First-principles data

| Crystal | Space group | Theory | Shear modulus [GPa] | Elastic modulus (E) [GPa] |
|---|---|---|---|---|
| Ta-Mo-Fe compound Ta6MoFe | I4/mmm, tetragonal | DFT-r2SCAN | 82 | 217 |
| Ba-Pd-Zn compound BaPd2Zn2 | I4/mmm, tetragonal | DFT-r2SCAN | 21 | 58 |